Calculated properties

When ZnPd5As (space group P4/mmm) is calculated with r2SCAN, the density of electronic states g(E) within roughly 0.2 eV on either side of the Fermi level is 0.361 states/eV per atom.
When CaZrIr2 (space group P4/mmm) is calculated with optB86b-vdW (remark: doubtful), the density of electronic states g(E) within roughly 0.2 eV on either side of the Fermi level is 0.390 states/eV per atom and the average band velocity magnitude at EF is 5.154 10⁵ m/s.
When MgZnO2 (space group P4/nmm) (-1.5% [100] uniaxial strain) is calculated with PBEsol, the total energy per atom referenced to zero strain is 1.819 meV atom⁻¹ and the uniaxial stress (tension positive) is -3.924 GPa.
We ran HSE06 on SrCaAu2 (space group Fm-3m) and found that its calculated bandgap is 0.00 eV.
When K2AuCuS2 (space group C2/m) is calculated with PBEsol (remark: doubtful), the hole eff. mass (directional harmonic avg.) is 0.393 mₑ.
When K2AuAs (space group Cmcm) is calculated with r2SCAN, the ρ is 4.930 g/cm³, the ⟨dNN⟩ is 2.933 Å, the unit-cell edge length a is 9.946 Å, the b-axis length is 7.585 Å, the length of lattice vector c is 6.253 Å and the average distance from the K site to its 15 nearest neighbors is 3.710 Å.
We ran BEEF-vdW on Lu2SiS (space group R-3m) and found that its frequency of the lowest Γ-point optical mode (negative values denote imaginary frequencies) is 87.86 cm-1.
When Au2Ni2SnSb (space group I4mm) is calculated with r2SCAN, the frequency of the lowest Γ-point optical mode (negative values denote imaginary frequencies) is 49.78 cm-1.
We ran optB88-vdW on W2GaC (space group P63/mmc) (at 6 GPa) and found that its density of electronic states g(E) within roughly 0.2 eV on either side of the Fermi level is 0.538 states/eV per atom.
When BaSr2S3 (space group Immm) is calculated with HSE06, the calculated minimum direct band gap is 2.769 eV.
When Ti3Ru3IrRh2Al3 (space group Imm2) is calculated with PET-OMat-S (machine-learned potential), the transverse elastic wave velocity in the polycrystal is 3.522 km s⁻¹ and the ΘD (elastic) is 482.7 K.
When K2NiF4-type Ba2SnO4 is calculated with vdW-DF, the calculated bandgap is 2.85 eV.